SiI₂N(CH₃)₂* → N(CH₃)₂* + SiI₂* on the Si-terminated TiSi(210) surface (b < c < a)
functional: r2SCAN+rVV10//rev-vdW-DF2
remark: the same calculation in rev-vdW-DF2 missed its lab check; the barrier may be too low, as DFT didn't follow the whole path
forward activation barrier from the adsorbed reactant: 1.51 eV